First-principles data

When orthorhombic LaFe2C2 [Fmmm] is calculated with HSE, the theoretical band gap is 0.00 eV.

When tetragonal CaLi2AlS4 [I-42m] is calculated with GGA-PBEsol, the heat of formation is -1.28 eV/atom.

When Ac4N2O2BrCl [Cm] is calculated with GGA-PBEsol, the total (electronic + ionic) dielectric constant is 12.5.

When rhombohedral MgCdO2 [R3m] (at 4 GPa) is calculated with HSE, the theoretical smallest valence-to-conduction band gap at the same k-point is 2.206 eV.